First-principles data

| Compound | System | Functional | Remark | Result |
|---|---|---|---|---|
| zinc blende GaN co-doped with 12.5% Be and 12.5% Ti on the cation sites | fully relaxed, single Ga36Be6Ti6N48 SQS | r²SCAN+rVV10 | not checked against measurements | energy above the wurtzite phase -2.5 meV per formula unit |
| hydroxylated α-Al2O3(0001) (15.3 bridging OH/nm²) | band of the bend of OH bonded to two Al (the 3rd highest in wavenumber of 3 such; 4 modes per cell) at the reacting site after the step O-H* + (O)2HfCl2* → (O)3HfCl* + HCl (earlier: HfCl4 binds at O-H and loses Cl as HCl, then the grafted group loses Cl as HCl to another O-H), simulation cell of 1.4 nm² | rev-vdW-DF2 | not checked against measurements; the product may have lower forms; less sure, as it couples to atoms that were held | per-cell infrared absorption intensity for light polarized normal to the surface 49 km/mol |
| amorphous InGaZnO_x (In/Ga/Zn molar ratio 10/1/1) | O atom (bonded to 4 In at 2.13 to 2.28 Å) (the lower in coupling of 2 such), defect-free, melt-quenched sample 6 | HSE06 on r²SCAN geometries | such values missed their lab check; a learned potential made the glass | electric quadrupole coupling constant C_Q of the O-17 nucleus -1.91 MHz |
| OH-functionalized amorphous SiO2 (4.1 groups/nm²) | reaction O-H* + O-Zr(NEt2)3* → (O)2Zr(NEt2)2* + HNEt2 (later ligand exchange; following O-H* + Zr(NEt2)4 → O-Zr(NEt2)3* + HNEt2; the grafted Zr is bonded to one O of the surface), simulation cell of area 1.45 nm² | HSE06-D3(BJ)//r²SCAN+rVV10 | may be largely strain; one patch of a glass that a learned potential made | theoretical thin-slab band gap including surface states after the reaction and removal of any gaseous product 4.78 eV; top of the slab's occupied states referenced to vacuum after the step once any gaseous product has left -5.99 eV; slab ε_LUMO referenced to the vacuum level (after the step, any evolved gas removed) -1.21 eV |
| •Si≡Si3 defect near the SiO2/Si(001) interface | 0.7 Å into the Si from interface 2, total charge 0, reaction: Si-H → bare Si + H in a nearby bond | RPBE + transition-state theory with a kT/h prefactor | one path at one site in one model; the same calculation in HSE06 missed its lab check | base-10 logarithm of the zero-point-corrected forward rate in s⁻¹ at 125 °C -12.9; base-10 logarithm of the zero-point-corrected forward rate in s⁻¹ at 400 °C -2.1 |
| reaction Al(EtCp)(CH3)* → Al(EtCp)* + CH3* on Al/Ru-terminated RuAl(110) | - | optB88-vdW//rev-vdW-DF2 | this method puts whole depositions too far uphill; an adsorbate's ring lies on the surface, and has nearly left its metal | energy of reaction with all species adsorbed separately 0.20 eV |
| magnesium replacing one host atom in the outermost plane of the molybdenum (111) surface | - | BEEF-vdW on rescaled rev-vdW-DF2 geometries | the same calculation in rev-vdW-DF2 missed its lab check on pure metals | substitution energy of Mg for Mo relative to bulk Mg and bulk Mo -0.87 eV; E_seg (vs. equivalent site 5.2 Å deep, negative when this site is preferred) -2.14 eV |
| Si2H6 adsorbed on Si(111), with one Cl on each top Si atom | coverage 0.87 per nm², reacted: split into SiH3 (on Si) and SiH3Cl (with Cl from the surface, unbound), 1 Si-Si bond opened | r²SCAN+rVV10 | not checked against measurements; other products may be lower | E_ads for reactive adsorption from the gas phase (negative if exothermic) -0.48 eV |
| amorphous Ga-Zn oxide (Ga:Zn = 1:1) | O atom (bonded to 3 Ga; 2.84 Å from the defect) at an O vacancy holding one H (charge -1; as H on metal; the missing O was bonded to 1 Ga and 3 Zn; nearest metals Ga at 1.8 Å, Zn at 2.6 Å, Zn at 2.6 Å, Zn at 2.7 Å and Ga at 2.8 Å) | LAK on r²SCAN geometries | such values missed their lab check; a learned potential made the glass; metals trap two of the electrons; includes a lasting rearrangement of the glass | electric quadrupole coupling constant C_Q of the O-17 nucleus 5.68 MHz |
| regular Ge-Ge bond near the nitrided GeO2/Ge(001) interface | 0.1 Å into the amorphous GeO2 from interface 2, at a site bonded to 3 Ge + 1 O, Fermi level at the VBM of Ge | HISS | one site in one model; not checked against measurements | relative formation energy at q = 0, referenced to the neutral site as built 0.00 eV; relative formation energy at q = -2, referenced to the neutral site as built 3.28 eV |
| Y,Nb-codoped polar orthorhombic HfO2 (Pca2₁) with 6.25% Y and 6.25% Nb on the cation sites | ε = 0% (biaxial), (001) film, Hf28Y2Nb2O64 SQS supercell, uniform P reversal, spacer and polar layers trading places | r²SCAN+rVV10 | - | average anion displacement relative to the cations 0.570 angstrom; mean effective charge of an anion over its switching displacement -1.96 e |
| S_O near the interface of monolayer MoS2 capped with amorphous HfO2 | 1.4 Å from interface 2 in a-HfO2, coordinated by 3 Hf | HISS | one site in one model; includes a wider rearrangement of the stack; the same calculation in HSE06 missed its lab check | defect effective U parameter centered on charge state +1 -2.11 eV |